First-principles data

- SrBi2NiSe5 (space group P3): DFT (r2SCAN) volume 28.4 Å³ per atom
- Ta2Au2Ge (space group Cmcm): DFT (r2SCAN) calculated band gap 0.00 eV
- alpha-V2C: DFT (r2SCAN) net moment 0.00 μB per atom
- LaAlSi2 (space group P-3m1): DFT (r2SCAN) energy of formation -0.56 eV per atom